At the r2SCAN+U level, CaLaFeO$_4$ [I4mm, No. 107] shows an electron mass (in the ab plane) of 19 m_e and an electron mass (along c) of 6.2 m_e.

According to r²SCAN, ABW-type RbAlSiO$_4$ has an electron mass (along b) of 0.46 m_e, an electron mass (along c) of 0.47 m_e and an electron mass (along a) of 0.48 m_e.

At the r2SCAN+U level, YbMn(PO4)2 [P-1] shows an electron mass (at 14° from b) of 36 m_e.

According to r2SCAN+rVV10, LiBi$_2$Cl$_7$ [P$\bar{1}$, No. 2] has an electron mass (at 18° from [10−1]) of 0.56 m_e, an electron mass (at 16° from b) of 1.1 m_e and an electron mass (at 18° from [101]) of 2.1 m_e.

At the r2SCAN+rVV10 level, C$_{12}$H$_{14}$N$_4$O$_3$ [P$\bar{1}$, No. 2] shows an electron mass (at 3° from [1−11]) of 3.9 m_e, an electron mass (at 11° from [1−1−1]) of 11 m_e and an electron mass (along [110]) of 28 m_e.

According to r2SCAN+U, CdFe$_2$AsO$_4$ [C2/c, No. 15] has an electron mass (along c) of 0.057 m_e, an electron mass (normal to the bc plane) of 1.8 m_e and an electron mass (along b) of 4.4 m_e.

According to r2SCAN+rVV10, RbGaI2 [R-3m] has an electron mass (in the ab plane) of 0.36 m_e and an electron mass (along c) of 1.9 m_e.

According to r²SCAN, BaAl2SiS6 [P1] has an electron mass (at 16° from the normal to the ac plane) of 0.38 m_e, an electron mass (at 17° from [11−1]) of 0.45 m_e and an electron mass (at 19° from [101]) of 0.61 m_e.

According to r2SCAN+rVV10, CdInPuBr$_6$ [P$\bar{3}$1c, No. 163] has an electron mass (in the ab plane) of 45 m_e.

According to r²SCAN, BiPdSbO$_6$ [P$\bar{3}$1c, No. 163] has an electron mass (in the ab plane) of 1.9 m_e and an electron mass (along c) of 1.1 m_e.

At the r2SCAN+rVV10 level, AgInSiSe$_4$ [I$\bar{4}$, No. 82] shows an electron mass (in the ab plane) of 0.20 m_e and an electron mass (along c) of 0.23 m_e.

According to r²SCAN, Li$_2$OsO$_4$ [P$\bar{1}$, No. 2] has an electron mass (at 11° from [1−1−1]) of 4.9 m_e, an electron mass (at 21° from [101]) of 9.8 m_e and an electron mass (at 18° from b) of 11 m_e.

According to r²SCAN, Li$_4$CeO$_4$ [Cmcm, No. 63] has an electron mass (along c) of 8.3 m_e.

At the r2SCAN+rVV10 level, K3TlI4 [I4/mmm] shows an electron mass (in the ab plane) of 0.31 m_e and an electron mass (along c) of 1.8 m_e.

At the r²SCAN level, ordered Mg$_{0.5}$Hg$_{0.5}$S [P3m1, No. 156] shows an electron mass (in the ab plane) of 0.15 m_e and an electron mass (along c) of 0.20 m_e.

According to r²SCAN, RaSr2(PO4)2 [R-3m] has an electron mass (in the ab plane) of 0.47 m_e and an electron mass (along c) of 0.50 m_e.